DFT results

MnBe2B2 (I4/mmm) | DFT (r2SCAN) | calculated band gap 0.0 eV
InMgSe2 (I-4, #82) | DD-r²SCANH with spin-orbit coupling | calculated band gap 0.9 eV
B6P (R-3m, #166) | DFT (r2SCAN) | calculated band gap 2.7 eV [observed: band gap 3.3 eV (300 K, indirect)]
LiCuCoF6 (Pc) | DFT (r2SCAN) | calculated band gap 0.5 eV